Simulation summary

Calculations on the reaction Si-F + HBr → Si-Br + HF of one molecule with one Si-F bond in FSG (SiOF) with 7 at.% F (modeled as Si<sub>36</sub>F<sub>8</sub>O<sub>68</sub>) (at one 1.59 Å bond picked for a low transition state, with the attacked Si bonded to 1 F and 3 O, and the leaving F to 1 Si, with the molecule beside it, before it reacts) with r2SCAN+rVV10 (remark: the glass is a bond-switching model) yield a distance between the attacked Si and the leaving F of 1.58 Å, a distance between the attacked Si and the Br of the molecule of 3.86 Å, a Br(molecule)–H(transferred) distance of 1.43 Å and a distance of the transferred hydrogen atom from the leaving fluorine atom of 3.35 Å. Calculations on an isolated pair of neutral K and Mo atoms (lowest electronic state found, relative to the separate atoms) with scalar-relativistic CCSD(T) (remark: not checked against measurements; less sure, as one determinant describes the pair poorly) yield a V(r = 2.2 Å) of 1.460 eV, a V(r = 2.4 Å) of 0.494 eV, a V(r = 2.6 Å) of -0.109 eV, a V(r = 2.8 Å) of -0.473 eV and a V(r = 3 Å) of -0.669 eV. With r2SCAN-D4/SMD//B3LYP-D4, we obtain for Ge–Ge oxidation in GeH<sub>2</sub>(GeH<sub>3</sub>)–GeH<sub>3</sub> (Ge cluster model) by ClO⁻(aq) (single-step oxidation in 1 M etchant, 3 extra water molecules treated explicitly) (remark: this method missed its lab check) a Gibbs energy change ΔG for forming the prereaction complex from the separated reactants at 25 °C of 28.6 kJ mol⁻¹, a Gibbs energy of the transition state relative to the separated reactants (2 Ge-O bonds form, Ge-Ge breaks and O-Cl breaks, 25 °C) of 83.7 kJ/mol and a relative Gibbs energy of the post-reaction complex (25 °C, separated reactants as zero) of -296.4 kJ mol⁻¹. Calculations on wurtzite GaN with Mg on 12.5% of the cation sites and Hf on 12.5% of the cation sites (stress-free, one quasi-random Ga36Mg6Hf6N48 cell) with DFT (PBEsol) (remark: not checked against measurements) yield a piezoelectrically stiffened longitudinal sound velocity along the c axis of 6.63 km s⁻¹.